{"compound": "hydrogen interstitial in low-density a-InGaZnO4 with a density of 5.53 g cm⁻³", "system": "S7 (168-atom structural model)", "method": "HSE06 (relaxed in HSE06) + transition-state theory with r²SCAN prefactors", "remark": "a learned potential made the glass; the activation energy is too high, to judge by measurements", "log10 D (cm²/s) at 100 °C, EF at the CBM, with trapping in charge state -1": -17.0, "log10 D (cm²/s) at 200 °C, EF at the CBM, with trapping in charge state -1": -13.7, "log10 D (cm²/s) at 300 °C, EF at the CBM, with trapping in charge state -1": -11.5, "log10 D (cm²/s) at 400 °C, EF at the CBM, with trapping in charge state -1": -10.0}